Calculated properties

* Si(111)-Cl surface with 10.4 nm⁻² of additional adsorbed Cl on top of one Cl per top Si atom, reaction 1/2 Cl2(g) → Cl(surface), 1.15 nm² surface cell: RPA@PBEsol//r²SCAN+rVV10 (remark: r2SCAN+rVV10 missed its lab check on metals; a rebuilt layer, which a real surface needn't reach) mean energy change of the reaction on going from zero to this coverage -1.36 eV
* initially bare Al(100), after adsorbing 6.3 Cl per nm², reaction Cl(g) → Cl(surface), 1.27 nm² cell: rev-vdW-DF2//r²SCAN+rVV10 (remark: r2SCAN+rVV10 missed its lab check; a rebuilt layer, which a real surface needn't reach) mean energy change of the reaction on going from zero to this coverage -3.65 eV
* initially bare Cu(110), after adsorbing 8.4 F per nm², reaction HF(g) → F(surface) + 1/2 H2(g), 0.72 nm² cell: r²SCAN+rVV10 (remark: this method missed its lab check) mean energy change of the reaction on going from zero to this coverage -0.45 eV
* amorphous HfO2 with 6.7 OH per nm², after replacing 0.8 OH per nm² by Br, reaction OH(surface) + HBr(g) → Br(surface) + H2O(g), 1.20 nm² cell: HSE06//r²SCAN+rVV10 (remark: not checked against measurements; one patch of a glass that a learned potential made) mean energy change of the reaction on going from zero to this coverage -0.76 eV
* rearranged form of bare β-Si3N4(0001), after replacing 2 N by 3 O at 4.0 places per nm², reaction 2 N(surface) + 3/2 O2(g) → 3 O(surface) + N2(g), 1.50 nm² cell: HSE06//r²SCAN+rVV10 (remark: not checked against measurements; a rebuilt layer, which a real surface needn't reach; its edge-sharing tetrahedra may be unusually reactive) mean energy change of the reaction on going from zero to this coverage -10.96 eV